formula  space group  case  method  remark  transverse orbital magnetoresistance Δρ/ρ at Bλ = 100 T nm (averaged over three axes) [%]  transverse orbital magnetoresistance Δρ/ρ at Bλ = 1000 T nm (averaged over three axes) [%]  longitudinal orbital magnetoresistance Δρ/ρ at Bℓ = 100 T nm, averaged over three axes [%]  longitudinal orbital magnetoresistance Δρ/ρ at Bℓ = 1000 T nm, averaged over three axes [%]
C15 KBi2  -  structure optimized with r2SCAN  r2SCAN + Boltzmann transport with a constant mean free path  not checked against measurements; without dispersion, so weakly bound layers or chains may lie too far apart  3.6  81  2.4  46
Au2Pb  Fd-3m  r2SCAN structure  r2SCAN + Boltzmann transport with a constant mean free path  not checked against measurements  10  300  2.9  19
LaZn4  Cmcm  r2SCAN structure, axes c < a < b  HSE06 + Boltzmann transport with a constant mean free path  not checked against measurements  2.7  51  1.2  18
LaPt2B  P6222  r2SCAN structure  LAK + Boltzmann transport with a constant mean free path  not checked against measurements  1.4  46  0.42  8.8
B2 Hf3 Ir5  P4/mbm, tetragonal  structure optimized with r2SCAN  r2SCAN + Boltzmann transport with a constant mean free path  not checked against measurements  0.98  66  0.42  15
ullmannite NiSbS  -  structure optimized with r2SCAN  PBEsol + Boltzmann transport with a constant mean free path  not checked against measurements  1.3  57  0.73  21
bcc Cs  -  structure optimized with r2SCAN  r2SCAN+SOC + Boltzmann transport with a constant mean free path  not checked against measurements  0.010  0.34  0.007  0.22
Al12 W1  Im-3, cubic  structure optimized with r2SCAN  PBEsol + Boltzmann transport with a constant mean free path  not checked against measurements  4.6  110  2.7  42
Al2 Mg1 Si2  P-3m1, trigonal  structure optimized with r2SCAN  r2SCAN + Boltzmann transport with a constant mean free path  not checked against measurements  3.0  110  0.92  12
RbGa7  R-3m  r2SCAN structure  r2SCAN + Boltzmann transport with a constant mean free path  not checked against measurements  3.0  81  1.6  30
Ca2 Cu1  Pnma, orthorhombic  relaxed using the r2SCAN functional, b the shortest axis and c the longest  LAK + Boltzmann transport with a constant mean free path  not checked against measurements; without dispersion, so weakly bound layers or chains may lie too far apart  4.8  97  2.2  34
Ni1 Si1  Pmmn, orthorhombic  r2SCAN-relaxed structure, a < b < c  PBEsol + Boltzmann transport with a constant mean free path  not checked against measurements  0.73  30  0.41  12
SrRh2Ge2  I4/mmm  r2SCAN structure  LAK + Boltzmann transport with a constant mean free path  not checked against measurements  0.68  17  0.13  3.8
Ir1 Sn2  Fm-3m, cubic  structure optimized with r2SCAN  HSE06 + Boltzmann transport with a constant mean free path  not checked against measurements  1.2  21  0.96  18
B7 W1 Y3  Cmcm, orthorhombic  r2SCAN cell and atomic positions, with b > c > a  PBEsol + Boltzmann transport with a constant mean free path  not checked against measurements  7.4  210  3.7  45
As2 Hf3  Pnma, orthorhombic  relaxed using the r2SCAN functional, b the shortest axis and a the longest  r2SCAN + Boltzmann transport with a constant mean free path  not checked against measurements  2.8  53  1.3  19
Chevrel-phase TlMo6Se8  -  structure optimized with r2SCAN  LAK + Boltzmann transport with a constant mean free path  not checked against measurements  1.6  43  0.65  16
Nb1 P1 S1  Immm, orthorhombic  r2SCAN-relaxed structure, a < b < c  r2SCAN + Boltzmann transport with a constant mean free path  not checked against measurements  1.3  46  0.41  10
CrB4  Pnnm  r2SCAN structure, axes c < a < b  HSE06 + Boltzmann transport with a constant mean free path  not checked against measurements  2.5  93  0.73  13
Li13 Sn5  P-3m1, trigonal  structure optimized with r2SCAN  HSE06 + Boltzmann transport with a constant mean free path  not checked against measurements  1.7  59  1.2  25
Ca3Pd2  R-3  r2SCAN structure  HSE06 + Boltzmann transport with a constant mean free path  not checked against measurements  3.7  89  2.2  46
C1 Lu1 Rh3  Pm-3m, cubic  structure optimized with r2SCAN  LAK + Boltzmann transport with a constant mean free path  not checked against measurements  1.2  68  0.12  1.3
Ge2 La1 Ru2  I4/mmm, tetragonal  structure optimized with r2SCAN  HSE06 + Boltzmann transport with a constant mean free path  not checked against measurements  0.55  19  0.14  2.8
B20 RhGe  P2_13, cubic  structure optimized with r2SCAN  r2SCAN+SOC + Boltzmann transport with a constant mean free path  not checked against measurements  2.7  110  0.36  5.7